Calculated properties

compound; space group; system; functional; remark; result
interstitial H near the interface of Si4O5N2 on Si(001); -; 8.2 Å into the Si from interface 2, bonded to 2 Si at charge +1, bonded to 1 Si at charge -1, Fermi level at the VBM of Si, against H2 molecules; DFT-HSE06; "one site in one model; its depth differs with its charge; not checked against measurements"; formation energy (charge -1) 2.46 eV
α-cristobalite SiO2(101) with a single-silanol surface concentration of 4.9 × 10¹⁴ cm⁻²; -; "reaction O-Si(SiCl3)Cl2* + H2O + NH3 → O-Si(SiCl3)Cl(OH)* + NH3·HCl (co-reactant's ligand exchange; following O-H* + Si2Cl6 → O-Si(SiCl3)Cl2* + HCl; the grafted Si is bonded to one O of the surface; SiCl3 = trichlorosilyl), computational cell spanning 1.63 nm^2"; r2SCAN+rVV10; -; "Hirshfeld charge of the reacting Cl atom (at the transition state) -0.08 e; Hirshfeld charge of the reacting O atom (at the transition state) -0.22 e; Hirshfeld charge of the reacting H atom (at the transition state) 0.10 e; Hirshfeld charge of the reacting N atom (at the transition state) -0.20 e"
clean RuAl(110); -; ordered monolayer of the thiol C11H25NS (R-SH → RS* + ½ H2, R = 11-aminoundecyl), 5.32 molecules/nm², 2 per cell; rev-vdW-DF2; "not checked against measurements; r2SCAN+rVV10's magnetism here may be an artefact"; "reaction energy per molecule (from the uncoated surface and the gas, negative if favourable) -2.93 eV; reaction energy per area (from the uncoated surface and the gas, negative if favourable) -15.6 eV/nm²; work function of the uncoated surface 4.94 eV"
gas-phase ligand exchange Sb(N(CH3)2)3 + Zn(C2H5)2 → Sb(N(CH3)2)2(C2H5) + Zn(N(CH3)2)(C2H5); -; -; r2SCAN-D4//ωB97X-D3(BJ); not checked against measurements; activation enthalpy at 298 K (from separated reactants, singlet path) 30.1 kJ/mol
an O vacancy with added 2 F near the interface of orthorhombic Hf0.5Zr0.5O2(100) on amorphous SiO2; -; 5.7 Å into the amorphous SiO2 from interface 1; DFT-r2SCAN; "one site in one model; includes a wider rearrangement of the stack; not checked against measurements"; "binding energy (positive if bound) relative to 2 separate atoms of interstitial F 5.9 Å into the amorphous SiO2 (Fermi level at the VBM of orthorhombic Hf0.5Zr0.5O2) 6.54 eV; binding energy (positive if bound) relative to 2 separate atoms of interstitial F 5.9 Å into the amorphous SiO2 (Fermi level at mid-gap of orthorhombic Hf0.5Zr0.5O2) 6.54 eV"
TiAl; P4/mmm; L10 structure, in uniaxial strain normal to (001), lateral lattice held; DFT-r2SCAN; "run without spin, though a magnetic state lies lower at the highest stress; past the first instability in r2SCAN"; "strain energy (at 6% tensile strain) 31.5 meV/atom; strain energy (at 9% tensile strain) 67.9 meV/atom; strain energy (at 12% tensile strain) 115.5 meV/atom; strain energy (at 15% tensile strain) 172.3 meV/atom; strain energy (at 18% tensile strain) 236.7 meV/atom; strain energy (at 21% tensile strain) 307.8 meV/atom"
non-crystalline In–Ga–Zn oxide with [In]:[Ga]:[Zn] = 1:2:1; -; "O atom (bonded to 2 Ga and 2 Zn; 3.65 Å from the defect) at an O vacancy holding one H (charge +1; as H on metal; the missing O was bonded to 1 In, 1 Ga and 1 Zn; nearest metals Ga at 1.8 Å, Zn at 2.3 Å, In at 2.6 Å, Ga at 3.2 Å and Zn at 3.3 Å)"; DFT-r2SCAN; "such values missed their lab check; a learned potential made the glass"; "quadrupole coupling C_Q of ¹⁷O -2.08 MHz; field-gradient asymmetry η 0.83"
Bi3SbTe6; R-3m, #166; Cu_{i}, ordered alloy; DFT-HSE06; "a lower state may be missing; this method missed its lab check"; "highest stable charge 1 e; lowest stable charge 0.00 e"
O-vacancy defect near the interface between HfSiO4 and Si(001); -; 7.1 Å into the amorphous HfSiO4 from interface 1, the upper (001) face of Si against HfSiO4, total charge 0, reaction: the O vacancy + H2 → 2 H on its cations; HISS + transition-state theory with a kT/h prefactor; "one path at one site in one model; not checked against measurements"; "log10 of the zero-point-corrected forward rate per second (at 125 °C) 4.5; log10 of the zero-point-corrected forward rate per second (at 400 °C) 8.1; log10 of the zero-point-corrected reverse rate per second (at 125 °C) -4.1; log10 of the zero-point-corrected reverse rate per second (at 400 °C) 3.1"
amorphous Si2N2O with 1.7 NH2, 3.4 OH and 3.4 NH per nm²; -; "O atom (in O2; bonded to O; accepting an H bond from N) of reacted O3 (split into O2 (on Si) and H2NO (with NH2 from the slab, with no bond to the surface)), coverage 0.85 per nm²"; HSE06 ΔSCF on r2SCAN+rVV10 geometries; "not checked against measurements; one small patch, and a learned potential made the glass; the surface is metastable, as it has a lower form; other products may be lower; less sure, as electrons probably drifted into a level that the hole pulls down"; core-level O 1s binding-energy shift (relative to O bonded to 2 O in gaseous O3) -10.61 eV
Os; P63/mmc; Sn migration by the vacancy mechanism, on Os's site, paired with a vacancy of Os; PBEsol on r2SCAN geometries; the same calculation in r2SCAN missed its lab check on differences between solutes; "activation energy of diffusion with equilibrium vacancies 6.06 eV; activation energy of diffusion at a fixed vacancy concentration 2.58 eV"
[Ga(C3H4N2)3(H2O)3]³⁺ complex in water; -; "octahedral, singlet, ligand bound by 3 ring N, protonated at ring N ×3; ligand, in any protonation state: imidazole"; ωB97M-V/SMD//B3LYP-D4 with no outer waters; -; "Wiberg bond order from Ga to the ligand's ring N 0.49; Wiberg bond order from Ga to water 0.35"
breaking of the Si-C bond by H2O attack on Si(CH3)(OH)2-CH3 (a molecular model of low-k organosilicate) in aqueous media; -; 3 explicit H2O added, in neat water, dissociative; DLPNO-CCSD(T)/CBS//B3LYP-D4 plus ωB97M-V/SMD solvation; "this method missed its lab check; the change with temperature is unreliable"; "log10 of the Eyring rate per bond in s⁻¹ (80 °C, in pure water) -20.4; log10 of the Eyring rate per bond in s⁻¹ (160 °C, in pure water) -15.9"
H at the Σ7 (321)[-111] symmetric tilt grain boundary in bcc W; -; one solute atom per 0.94 nm²; DFT-r2SCAN; not checked against measurements; free-surface segregation energy from an interstitial site in bulk W (negative if bound) (solute at its most stable site on either fracture surface) -1.99 eV
hafnium diboride; P6/mmm, #191; C diffusing interstitially, highest-energy TS for 3D migration, C coordination: 2 B + 2 Hf; DFT-r2SCAN; rough, from a coarse k-mesh; relaxation volume 10.6 Å³
AlN(0001), with three F for every four top Al atoms; -; top Al atom (originally bonded to 3 N and 3 F) carrying 1 C2H5 (the surface has 1 F fewer), 1.33 nm² cell; r2SCAN+rVV10; the polar slab has an unscreened field; "Bader charge of the Al atom 2.45 e; total Bader charge of the ligands -0.73 e; outward displacement of the Al atom -0.02 Å; length of the Al atom's shortest bond to the surface 1.93 Å; number of the Al atom's remaining bonds to the surface 3"
ferroelectric orthorhombic hafnia; -; Fe_{Hf}; DFT-r2SCAN; -; "unpaired electrons (charge +1) 3; unpaired electrons (charge 0) 4; unpaired electrons (charge -1) 5; unpaired electrons (charge -2) 4; unpaired electrons (charge -3) 3; unpaired electrons (charge -4) 2"
protolytic elimination of HI from MoI4 + HCl to form MoClI3 in the gas phase; -; -; ωB97M-V//ωB97X-D3(BJ); this method missed its lab check on transition metals' reaction enthalpies; "reaction enthalpy at 298 K 3.5 kJ/mol; Gibbs energy of reaction at 100 °C and 1 bar -3.5 kJ/mol; Gibbs energy of reaction at 200 °C and 1 bar -5.6 kJ/mol; Gibbs energy of reaction at 300 °C and 1 bar -7.7 kJ/mol; Gibbs energy of reaction at 400 °C and 1 bar -9.9 kJ/mol"
an extra K atom in amorphous Pd80Si20; -; relaxed from the largest voids, mean over sites; PBEsol on r2SCAN geometries; "the same calculation in r2SCAN missed its lab check; a learned potential made the glass; single hops understate the barrier to diffusion"; barrier of the easiest single hop 1.31 eV
gaseous Te(iPr)Cl; -; name: chloro(isopropyl)tellurium; binary-encounter-Bethe (BEB) theory on G0W0 levels//ωB97X-D3(BJ); not checked against measurements; "total electron-impact ionization cross section at 70 eV 17.8 Å²; total electron-impact ionization cross section at 100 eV 16.8 Å²; total electron-impact ionization cross section at 200 eV 12.7 Å²; total electron-impact ionization cross section at 500 eV 7.21 Å²; total electron-impact ionization cross section at 1000 eV 4.30 Å²"
an extra Mo atom in amorphous As2Se3; -; charge +3, Fermi level at mid-gap, mean over cells' lowest sites; DD-PBE0 on r2SCAN geometries; "not checked against measurements; a learned potential made the glass; the guest binds to a flaw of the glass in some cells"; solution energy (against a free Mo atom) -4.29 eV
third transition state in the aqueous cleavage of the Si-O bond of SiF3-OGa(OH)2(H2O) (a cluster model of a silicate of Ga) by HF with H3O⁺; -; "3 further explicit waters, etchant at 1 mol/L, its parts already together, associative path; at this point: Si-O forms and H transfer"; B3LYP-D4/C-PCM; -; "Si-O distance (bond to the leaving group) 1.729 Å; magnitude of the imaginary frequency 87 cm-1; Si-O distance (forming bond) 2.968 Å; angle between the forming bond and the bond to the leaving group 71 degrees"
an As vacancy with added 2 F near the interface of Al2O3 on cation-terminated In0.5Ga0.5As(001); -; 2.0 Å into the In0.5Ga0.5As from interface 1, the upper cation-terminated (001) face of In0.5Ga0.5As against Al2O3; HISS; "one site in one model; includes a wider rearrangement of the stack; not checked against measurements"; "passivation reaction energy (negative if exothermic) exchanging atoms with F2 molecules (Fermi level at mid-gap of In0.5Ga0.5As) -8.05 eV; passivation reaction energy (negative if exothermic) from 2 HF, releasing H2 (Fermi level at mid-gap of In0.5Ga0.5As) -1.97 eV"
a-InGaO (In:Ga = 1:5); -; "O atom (bonded to 3 Ga; to 1 In and 3 Ga without the defect; 2.95 Å from the defect) at an O vacancy with one H 4.1 Å away (charge +1; as H on metal; the missing O was bonded to 3 Ga; the metals nearest to the vacant site are Ga at 2.2 Å, Ga at 2.6 Å, Ga at 2.9 Å, Ga at 3.1 Å and Ga at 3.1 Å)"; DFT-r2SCAN; "such values missed their lab check; a learned potential made the glass"; "quadrupole coupling C_Q of ¹⁷O 4.31 MHz; field-gradient asymmetry η 0.52"